DFT results

DFT-HSE06 predicts that triclinic C₁₄H₁₀O₄Sn in No. 2 has a theoretical least direct gap of 3.03 eV, a theoretical band gap with spin-orbit coupling of 3.01 eV and a theoretical least direct gap with spin-orbit coupling of 3.02 eV.
r2SCAN+rVV10 gives orthorhombic SrZrTe₄ in No. 63 a resistivity times mean free path along worst axis of 124 ×10⁻¹⁶ Ω m².